Calculated properties

When intermetallic MgPtCuSn (F-43m, cubic) is calculated with PET-OMAD-S (machine-learned potential), the softest optical mode frequency at q = 0 (negative if unstable) is 71.24 1/cm.